crystal	case	theory	remark	result
V_O-2H complex in a-GaZnO with Ga:Zn = 2:1	mean over sites	DD-PBE0 + transition-state theory with r²SCAN prefactors	a learned potential made the glass; not checked against measurements	log10 of the lowest-barrier reaction rate (per second) from two H on metals to one H on metal and a hydroxyl at 100 °C in charge state 0 -10.3; log10 of the lowest-barrier reaction rate (per second) from two H on metals to one H on metal and a hydroxyl at 250 °C in charge state 0 -3.5; log10 of the lowest-barrier reaction rate (per second) from two H on metals to one H on metal and a hydroxyl at 400 °C in charge state 0 0.3
missing oxygen atom in amorphous In-Ga oxide with an In-to-Ga atomic ratio of 1:5	mean over sites	HSE06 (relaxed in HSE06) + transition-state theory with r²SCAN prefactors	a learned potential made the glass; not checked against measurements; only 12 of 32 sites gave a value; in r2SCAN it would probably ionise first at most sites; a larger cell would probably lower r2SCAN's barrier at most sites	log₁₀ Γv (Γv in s⁻¹), minimum-barrier vacancy hop, charge 0, T = 100 °C -12.5; log₁₀ Γv (Γv in s⁻¹), minimum-barrier vacancy hop, charge 0, T = 250 °C -4.8; log₁₀ Γv (Γv in s⁻¹), minimum-barrier vacancy hop, charge 0, T = 400 °C -0.5
H interstitial in amorphous In-Ga-Zn-O (In:Ga:Zn = 4:1:1)	mean over sites	r²SCAN + transition-state theory	a learned potential made the glass; not checked against measurements; in r2SCAN it would probably ionise first at some sites	log10 hopping rate [s⁻¹], easiest (lowest-Ea) H hop among metals, charge -1, 100 °C 1.8; log10 hopping rate [s⁻¹], easiest (lowest-Ea) H hop among metals, charge -1, 250 °C 5.1; log10 hopping rate [s⁻¹], easiest (lowest-Ea) H hop among metals, charge -1, 400 °C 6.9
H interstitial in amorphous InGaZnO₄	mean over sites	HSE06 + transition-state theory with r²SCAN prefactors	a learned potential made the glass; not checked against measurements	log10(rate/s⁻¹) at T = 100 °C, Grotthuss-type proton hop from O to O with the lowest barrier, charge +1 4.9; log10(rate/s⁻¹) at T = 250 °C, Grotthuss-type proton hop from O to O with the lowest barrier, charge +1 7.2; log10(rate/s⁻¹) at T = 400 °C, Grotthuss-type proton hop from O to O with the lowest barrier, charge +1 8.5
missing oxygen atom in amorphous In-Zn oxide with an In-to-Zn atomic ratio of 1:2	mean over sites	HISS + transition-state theory with r²SCAN prefactors	a learned potential made the glass; not checked against measurements	log₁₀ Γv (Γv in s⁻¹), minimum-barrier vacancy hop, charge +2, T = 100 °C 6.6; log₁₀ Γv (Γv in s⁻¹), minimum-barrier vacancy hop, charge +2, T = 250 °C 8.5; log₁₀ Γv (Γv in s⁻¹), minimum-barrier vacancy hop, charge +2, T = 400 °C 9.5
(H₂)_i in amorphous In–Ga–Zn–O (In:Ga:Zn = 3:1:1)	mean over sites beside voids	r²SCAN + transition-state theory	a learned potential made the glass; not checked against measurements	log10 k for the minimum-barrier hop of H₂ to a new site (k in s⁻¹), q = 0, at 100 °C -3.3; log10 k for the minimum-barrier hop of H₂ to a new site (k in s⁻¹), q = 0, at 250 °C 1.1; log10 k for the minimum-barrier hop of H₂ to a new site (k in s⁻¹), q = 0, at 400 °C 3.6
O vacancy holding two H in amorphous In-Ga-Zn oxide (In:Ga:Zn = 1:2:1)	mean over sites	HISS + transition-state theory with r²SCAN prefactors	a learned potential made the glass; not checked against measurements	log10 hopping rate [s⁻¹], easiest (lowest-Ea) H hop among metals, charge 0, 100 °C 3.1; log10 hopping rate [s⁻¹], easiest (lowest-Ea) H hop among metals, charge 0, 250 °C 5.8; log10 hopping rate [s⁻¹], easiest (lowest-Ea) H hop among metals, charge 0, 400 °C 7.4
molecular H₂ interstitial defect in amorphous InZnO (In/Zn = 5/1)	mean over sites beside voids	r²SCAN + transition-state theory	a learned potential made the glass; not checked against measurements	log10 k for the minimum-barrier hop of H₂ to a new site (k in s⁻¹), q = 0, at 100 °C 0.2; log10 k for the minimum-barrier hop of H₂ to a new site (k in s⁻¹), q = 0, at 250 °C 3.7; log10 k for the minimum-barrier hop of H₂ to a new site (k in s⁻¹), q = 0, at 400 °C 5.6